palladium(II) selenide (PdSe) (space group F-43m, #216) by r2SCAN (remark: doubtful: it includes the strain energy of another functional's geometry) -> structural energy difference relative to the P42/m form 279.5 meV per atom